Simulation summary

transition-state theory on optB88-vdW//r²SCAN+rVV10 run on bare Ru(0001), bis(cyclopentadienyl)ruthenium adsorbed on a full inhibitor layer of butanal (bound by butanal → C4H7O* + ½ H2; 3.8 per nm²), 1.57 nm² cell, gas at 10 Pa (remark: not checked against measurements; with estimated vibrations) finished: log10 of the equilibrium fractional coverage of the molecular (non-dissociated) precursor state at 250 °C, ignoring its reactions = -5.2
harmonic transition-state theory on rev-vdW-DF2 run on Ti(NH3)F4* → TiF4* + NH3* on N/Ti-terminated TiN(100) (remark: this method missed its lab check on barriers) finished: lg(k_fwd/s⁻¹) at 200 °C = 0.3, lg(k_fwd/s⁻¹) at 300 °C = 2.5, lg(k_fwd/s⁻¹) at 400 °C = 4.1
r²SCAN run on 1.56 at.% In-substituted Ge (Fd-3m, impurity density 6.8×10²⁰ cm⁻³), neutral dopants in a periodic supercell, undoped r2SCAN lattice parameters finished: average linear lattice expansion if the cell were free to relax = 0.253 %, Δa/a per unit doping concentration = 3.71 Å³
transition-state theory on r²SCAN+rVV10 run on single tungsten atom on the (111) face of aluminum (remark: this method missed its lab check on barriers; the search for paths was incomplete; functionals disagree on its spin; the prefactor is assumed, and may be tenfold off) finished: adatom hop rate per path along the easy diffusion direction at 25 °C = 1.8e+09 s⁻¹, adatom hop rate per path along the easy diffusion direction at 100 °C = 1.1e+10 s⁻¹, adatom hop rate per path along the easy diffusion direction at 250 °C = 1e+11 s⁻¹, adatom hop rate per path along the easy diffusion direction at 400 °C = 3.8e+11 s⁻¹
r²SCAN run on orthorhombic TiSi2 (Cmcm, No. 63), oxygen trapped by the silicon vacancy, most stable of the nonequivalent Si vacancy sites (remark: not checked against measurements) finished: log10 of the vacancy-to-host-atom ratio at which half of the oxygen is trapped at 100 °C = -17.0, log10 of the vacancy-to-host-atom ratio at which half of the oxygen is trapped at 400 °C = -9.8, log10 of the vacancy-to-host-atom ratio at which half of the oxygen is trapped at 800 °C = -6.4
HSE06-D3(BJ)//r²SCAN+rVV10 with a ωB97M-V cluster correction run on amorphous SiO2 with a surface OH density of 4.1 nm⁻², etch step (*O)Si(OH)3 + H2O(g) → *OH + Si(OH)4(g) (H2O breaking the last Si-O back bond, with a neighbouring group of the surface as the proton's relay; once the site has reacted with 2 H2O), Si site with initial Si-O bond lengths of 1.62, 1.63, 1.63 and 1.63 Å, cleavage of the 1.63 Å bond, 1.45 nm² surface cell (remark: r2SCAN+rVV10 missed its lab check on barriers; one patch of a glass that a learned potential made; one site of one small amorphous model; the surface is metastable, as it has a lower form) finished: E_a (from the adsorbed state) = 1.84 eV, energy of the transition state with respect to the infinitely separated reactants = 1.15 eV, transition-state energy relative to the adsorbed products = 1.27 eV
HSE06 on r²SCAN geometries run on a-InGaZnO4 (low density, 5.53 g/cc), O atom (bonded to 1 In, 1 Ga and 1 Zn; 2.90 Å from the defect) at an O vacancy holding two H (charge +2; as one H on metal and a hydroxyl; the missing O was bonded to 3 In and 1 Ga; nearest metals Ga at 1.9 Å, In at 2.3 Å, In at 2.4 Å, In at 2.6 Å and In at 3.5 Å) (remark: such values missed their lab check; a learned potential made the glass; includes a lasting rearrangement of the glass) finished: NQCC C_Q for ¹⁷O = 5.79 MHz
PBEsol run on C-doped tetragonal HfO2 (P42/nmc) with 3.12% of the cation sites substituted, zero external stress, random alloy modelled by one Hf31CO64 SQS (remark: not checked against measurements; the tetragonal cell is distorted, and is tetragonal only on average) finished: shortest edge length of the pseudo-cubic unit cell = 5.045 angstrom, second-longest pseudocubic lattice parameter = 5.078 angstrom, largest pseudocubic lattice parameter = 5.184 angstrom
r²SCAN run on tetragonal Be2Ta3 (P4/mbm, No. 127) (remark: not checked against measurements) finished: a-axis Drude plasma energy squared = 17.5 eV², c-axis Drude plasma energy squared = 33.5 eV²
ωB97M-V//ωB97X-D3(BJ) run on gaseous BOCl2, name: dichlorooxoboron finished: oxygen 2p content of the orbital containing the added electron in the relaxed negative ion = 73 %, chlorine 3p content of the orbital containing the added electron in the relaxed negative ion = 24 %, RMS radius of the excess-electron orbital in the relaxed anion = 1.6 angstrom
DD-PBE0 on HSE06 geometries run on diamond-cubic Ge (Fd-3m, No. 227), single vacancy, at the measured lattice, charge -1, spin 1/2, about Cs symmetry, nucleus: Ge with 4 Ge at 2.45 to 2.49 Å, 2.49 Å from the atom with the most spin, mean of 2 alike (remark: probably depends on the cell's size; sensitive to the k-mesh; rough, as it's sensitive to the k-mesh; the isotropic part lacks core polarization) finished: ⁷³Ge isotropic HF parameter a = -6.31 MHz, ⁷³Ge axial hyperfine parameter b (defined by A∥ = a + 2b) = -1.94 MHz
r²SCAN+rVV10//rev-vdW-DF2 run on reaction Ir(C2H4)(Cp)* → Ir(Cp)* + C2H4* on Ir(211) (remark: the same calculation in rev-vdW-DF2 missed its lab check) finished: E_a from the adsorbed reactant = 0.33 eV